{"compound": "Ta3W13SnBi", "space_group": "#107", "method": "r2SCAN meta-GGA", "density [g/cm³]": 17.04, "energy above competing phases [meV/atom]": 103, "cohesive energy [eV/atom]": 7.36, "states at Fermi level [per eV per atom]": 0.55}
{"compound": "GaF3", "space_group": "R-3c", "method": "an optimally tuned hybrid (PBE-based, with a spin-orbit correction)", "theoretical excess of the least direct gap over the band gap, by the optimally tuned hybrid [eV]": 0.05}
{"compound": "Cu7Zr16N16Se12", "space_group": "#160", "method": "r2SCAN meta-GGA", "density [g/cm³]": 6.44, "energy above competing phases [meV/atom]": 50, "cohesive energy [eV/atom]": 5.89, "states at Fermi level [per eV per atom]": 0.12}
{"compound": "Mn5Bi", "space_group": "#129", "method": "r2SCAN meta-GGA", "remark": "the magnetic order is undecided", "net moment [μB/atom]": 0.0}
{"compound": "Ga2HfSe4", "space_group": "R3m", "method": "the study of doping limits (r2SCAN+rVV10, against HSE06's band edges)", "n-type doping limit below the conduction-band bottom [eV]": -1.28}
{"compound": "ilmenite-type MnTiO3", "method": "r2SCAN+U", "energy of formation [eV/atom]": -2.8, "experimental value": "formation enthalpy -1358 kJ/mol (trigonal, 298 K)"}
{"compound": "LuPaO4", "space_group": "C2/m", "method": "r2SCAN meta-GGA", "density [g/cm³]": 10.34, "energy above competing phases [meV/atom]": 6, "cohesive energy [eV/atom]": 7.65}
{"compound": "SbAsI6", "space_group": "#146", "method": "HSE06 hybrid DFT", "theoretical least direct gap [eV]": 2.57, "theoretical band gap with spin-orbit coupling [eV]": 2.17}